[optB88-vdW] rhombohedral perovskite lanthanum aluminium oxide: electron band mass = 0.92 m_0
[rigid-ion Morse (force field)] ordered Ba0.5Ca0.5Zr0.5Ti0.5O3 (F-43m, cubic) (remark: doubtful: the cell and its end members may not have kept one structure): ΔH_mix relative to Ba2ZrTiO6 (Fm-3m) and Ca2ZrTiO6 (Fm-3m) = 11.66 meV per atom
[PET-MAD-S 1.6 (machine-learned potential)] LuCu5 (I-4m2, tetragonal), yttrium incorporated on the lutetium sublattice, biaxial ε_∥ = -2% on (001), doping level 1/4: substitutional energy = 0.10 eV
[DFT-PBEsol] wolframite-type scandium orthoniobate(001) surface (P2/c, monoclinic), thickness t = 10.1 Å: conduction band minimum below the vacuum level = 3.71 eV
[vdW-DF-cx] MnP-type NiSi (Pnma), (001) surface, 11.1 Å film (remark: doubtful: it includes the strain energy of another functional's geometry): E_surf = 2.32 J m-2
[PBE+D3(BJ)] ordered SnS1.5Se0.5 (Pmc21, orthorhombic): computed direct gap E_g,dir = 0.867 eV
[SevenNet-l3i5 (machine-learned potential)] cadmium gallium oxide spinel: average volume per atom = 11.9 Å3/atom
[MACE-MPA-0 (machine-learned potential)] Zn2BiSbN4 (I-4m2, tetragonal) (remark: doubtful: it relaxed to a cell whose proportions differ from the given one's by over 8%): average volume per atom = 13.1 Å3/atom